Calculated properties

Calculations on the gas-phase reaction Co(nacnac)2 → Co(nacnac) + nacnac (nacnac: N,N'-dimethyl-2,4-pentanediiminato) with a collision-limit estimate on ωB97M-V//PBE0-D3(BJ) (remark: not checked against measurements) yield an upper bound on log10(k∞/s⁻¹) at 200 °C of -25.6, an upper bound on log10(k∞/s⁻¹) at 300 °C of -17.4 and an upper bound on log10(k∞/s⁻¹) at 400 °C of -11.6.

Calculations on the gas-phase reaction MoCl5(NMe3) → MoCl5 + NMe3 with a collision-limit estimate on ωB97M-V//PBE0-D3(BJ) (remark: not checked against measurements) yield an upper bound on log10(k∞/s⁻¹) at 200 °C of 9.0, an upper bound on log10(k∞/s⁻¹) at 300 °C of 10.7 and an upper bound on log10(k∞/s⁻¹) at 400 °C of 11.8.

Calculations on the gas-phase reaction MnCp(CO)2(thf) → MnCp(CO)(thf) + CO (thf: tetrahydrofuran) with a collision-limit estimate on CCSD(T)//PBE0-D3(BJ) (remark: not checked against measurements; a ground state's spin is unsure; the program warned about an electronic state) yield an upper bound on log10(k∞/s⁻¹) at 200 °C of 0.3, an upper bound on log10(k∞/s⁻¹) at 300 °C of 3.8 and an upper bound on log10(k∞/s⁻¹) at 400 °C of 6.3.

Calculations on the gas-phase reaction AlMeCl2(CO) → AlMeCl2 + CO with a collision-limit estimate on PBE0-D3(BJ) (remark: not checked against measurements) yield an upper bound on log10(k∞/s⁻¹) at 200 °C of 12.1 and an upper bound on log10(k∞/s⁻¹) at 300 °C of 13.0.

With a collision-limit estimate on CCSD(T)//PBE0-D3(BJ), we obtain for the gas-phase reaction ScCl2(OEt) → ScCl2 + OEt (remark: not checked against measurements) an upper bound on log10(k∞/s⁻¹) at 200 °C of -37.3, an upper bound on log10(k∞/s⁻¹) at 300 °C of -27.5 and an upper bound on log10(k∞/s⁻¹) at 400 °C of -20.6.

With a collision-limit estimate on ωB97M(2)//PBE0-D3(BJ), we obtain for the gas-phase reaction [InH2(OMe)]2 → 2 InH2(OMe) (remark: not checked against measurements) an upper bound on log10(k∞/s⁻¹) at 200 °C of -4.1, an upper bound on log10(k∞/s⁻¹) at 300 °C of 0.0 and an upper bound on log10(k∞/s⁻¹) at 400 °C of 2.8.

With a collision-limit estimate on PBE0-D3(BJ), we obtain for the gas-phase reaction SeH(OH) → SeH + OH (remark: not checked against measurements) an upper bound on log10(k∞/s⁻¹) at 200 °C of -11.2, an upper bound on log10(k∞/s⁻¹) at 300 °C of -6.4 and an upper bound on log10(k∞/s⁻¹) at 400 °C of -3.0.

With a collision-limit estimate on r2SCAN-D4//PBE0-D3(BJ), we obtain for the gas-phase reaction AsCl2I → AsCl2 + I (remark: not checked against measurements) an upper bound on log10(k∞/s⁻¹) at 200 °C of -4.5, an upper bound on log10(k∞/s⁻¹) at 300 °C of -0.9 and an upper bound on log10(k∞/s⁻¹) at 400 °C of 1.7.

Calculations on the gas-phase reaction InCl2(NC4H8) → InCl2 + NC4H8 (NC4H8: pyrrolidino) with a collision-limit estimate on r2SCAN-D4//PBE0-D3(BJ) (remark: not checked against measurements) yield an upper bound on log10(k∞/s⁻¹) at 200 °C of -2.2, an upper bound on log10(k∞/s⁻¹) at 300 °C of 1.7 and an upper bound on log10(k∞/s⁻¹) at 400 °C of 4.3.

With a collision-limit estimate on PBE0-D3(BJ), we obtain for the gas-phase reaction TeMeCl → TeMe + Cl (remark: not checked against measurements; spin-orbit coupling is treated only roughly) an upper bound on log10(k∞/s⁻¹) at 200 °C of -13.0, an upper bound on log10(k∞/s⁻¹) at 300 °C of -8.0 and an upper bound on log10(k∞/s⁻¹) at 400 °C of -4.4.

With a collision-limit estimate on CCSD(T)//PBE0-D3(BJ), we obtain for the gas-phase reaction ZrCl4(SMe2) → ZrCl4 + Me2S (remark: not checked against measurements) an upper bound on log10(k∞/s⁻¹) at 200 °C of 9.6, an upper bound on log10(k∞/s⁻¹) at 300 °C of 11.0 and an upper bound on log10(k∞/s⁻¹) at 400 °C of 12.0.

Calculations on the gas-phase reaction YCl2(OSiMe3) → YCl2 + OSiMe3 with a collision-limit estimate on CCSD(T)//PBE0-D3(BJ) (remark: not checked against measurements) yield an upper bound on log10(k∞/s⁻¹) at 200 °C of -44.7, an upper bound on log10(k∞/s⁻¹) at 300 °C of -33.6 and an upper bound on log10(k∞/s⁻¹) at 400 °C of -25.8.